Computed values

In-substituted wurtzite AlN (50% cation-site substitution), unstressed single-domain crystal, disorder represented by a single Al24In24N48 quasirandom cell by HSE (remark: not checked against measurements) → piezoelectric stress coefficient e33 1.28 C m⁻², piezoelectric stress coefficient e31 -0.57 C m⁻², piezoelectric stress coefficient e15 -0.38 C m⁻², e31,f -0.99 C m⁻²
indium(III) arsenide (F-43m), slip by 1/6[11-2] on (111), glide-set plane neighbouring an intrinsic fault, as for twin growth by HSE06 on r2SCAN geometries (remark: not checked against measurements; the cell has little or no gap) → unstable stacking-fault energy with the perfect crystal as zero, atoms relaxed only normal to the slip plane 1067 mJ/m², total fault energy after complete slip with respect to the perfect lattice (normal relaxation only) 29.7 mJ/m²
La-substituted wurtzite GaN (16.7% cation-site substitution), (0001) film, -2% biaxial strain, one Ga40La8N48 SQS by LDA (remark: not checked against measurements) → squared thickness-mode coupling factor k_t² 1.4 %
wurtzite GaN with Gd on 16.7% of the cation sites, (0001) film at -1% biaxial strain, one quasi-random Ga40Gd8N48 cell by r²SCAN (remark: not checked against measurements) → lattice constant a 3.265 Å, c lattice parameter 5.320 Å
a-InGaZnO (In:Ga:Zn = 4:2:3), O atom (neighbours In at 2.06 Å (which has 5 O), Zn at 2.07 Å (4 O), In at 2.13 Å (5 O), In at 2.30 Å (6 O); 2.76 Å from the defect) at interstitial H (charge -1; as H on metal; nearest metals Zn at 1.7 Å, Zn at 1.8 Å, In at 2.4 Å, In at 3.2 Å and Ga at 3.2 Å) by LAK on r2SCAN geometries (remark: such values missed their lab check; a learned potential made the glass; usually not the lowest form at this charge; includes a lasting rearrangement of the glass; the sign means little, as η is near 1) → ¹⁷O quadrupole coupling constant (C_Q) 1.98 MHz, asymmetry parameter η of the electric field gradient tensor 0.81
amorphous InGaZnO4 quenched at 3 K/ps, O atom (bonded to 3 In and 1 Zn; 2.84 Å from the defect) at interstitial H (charge -1; as a hydroxyl; nearest metals Zn at 2.3 Å, Zn at 2.6 Å, Zn at 2.6 Å, In at 2.7 Å and Zn at 2.9 Å) by r²SCAN (remark: such values missed their lab check; a learned potential made the glass; metals trap two of the electrons, and in HSE06 such forms are almost never as stable as charge +1; includes a lasting rearrangement of the glass) → ¹⁷O quadrupole coupling constant (C_Q) 1.65 MHz, asymmetry parameter η of the electric field gradient tensor 0.52
germanium, O at a substitutional site (OGe), overall spin moment 0 μB when the defect charge is 0, 1 μB when it is -1 by DD-r2SCAN (remark: it has rearranged away from the named sites; such barriers missed their lab check, and real ones can be far lower) → Marcus barrier for electron capture in charge state 0 0.39 eV, hole capture barrier from Marcus theory (initial charge state -1) 0.07 eV
thermal ALD of Al3Sc on Al/Sc-terminated Al3Sc(111) from Sc(N(CH3)2)3, then Al(CH3CH(CH2)CH3)3, doses: 10 Pa for 2 s then 100 Pa for 10 s, with 5 s purges by a mean-field microkinetic model on rev-vdW-DF2 (worse than guessing on published processes) (remark: this model missed its lab check; growth from the precursor alone may be false; the model has no sink for the precursor's carbon, so any that stays limits growth; saturation is unsure, as dense layers rebuild the surface; the cycles deposit an excess of the co-reactant's metal, with solid AlN favoured; the co-reactant alone keeps depositing its own metal) → net Al growth per cycle at 200 °C 200 atoms/nm², net Sc growth per cycle at 200 °C 0.011 atoms/nm², net Al growth per cycle at 300 °C 28000 atoms/nm², net Sc growth per cycle at 300 °C 0.00 atoms/nm², net Al growth per cycle at 400 °C 570000 atoms/nm², net Sc growth per cycle at 400 °C 0.017 atoms/nm²
layer of adsorbed CO on Si-terminated TiSi(210) (lattice parameters b < c < a), surface cell area 0.97 nm² by r2SCAN+rVV10//rev-vdW-DF2 (remark: not checked against measurements; a forced packing, past saturation) → E_ads per adsorbate at 14.4 nm⁻² (average, negative = bound) -0.81 eV
La2Zn5Sn (Cmcm), r2SCAN structure, axes a < c < b by LAK → ρλ along the a axis at constant λ 18.5 ×10⁻¹⁶ Ω m², ρ₀λ product along b (constant mean free path approximation) 50.6 ×10⁻¹⁶ Ω m², resistivity–mean free path product for transport along c, constant-λ approximation 29.1 ×10⁻¹⁶ Ω m², ratio λ/⟨σ⟩ of mean free path to direction-averaged conductivity (constant λ) 27.7 ×10⁻¹⁶ Ω m²
a-SiO2 (4.1 OH/nm²), tris(tert-butoxy)(hydroxy)silane adsorbed, 1.45 nm² supercell by transition-state theory on HSE06-D3(BJ)//r2SCAN+rVV10 (remark: not checked against measurements; one patch of a glass that a learned potential made; the slab has a lower form) → Arrhenius E_des for intact molecular desorption at 250 °C 1.54 eV, log10 of the molecular desorption rate constant in s⁻¹ at 150 °C 1.4, log10 of the molecular desorption rate constant in s⁻¹ at 250 °C 4.9, log10 of the molecular desorption rate constant in s⁻¹ at 350 °C 7.3, log10 of the molecular desorption rate constant in s⁻¹ at 450 °C 9.0
clean Co(0001), surface Co atom (bonded to 9 Co, and to 2 C of the adsorbate; 0.1 Å above the adsorbate-free surface's top heavy atom; one of 2 alike) beside reacted MgCp2 (split into C5H5Mg (on Co) and C5H5 (on Co)), adsorbate coverage of 1.19 per nm² by PBEsol ΔSCF on r2SCAN+rVV10 geometries (remark: its lab check passed, but had no case like this; its calibration, in a metal, may not carry over; other products may be lower; about the mean of a spin-split line) → binding energy Eb of the cobalt 2p3/2 level with respect to the Fermi energy after calibration to one experimental line 778.20 eV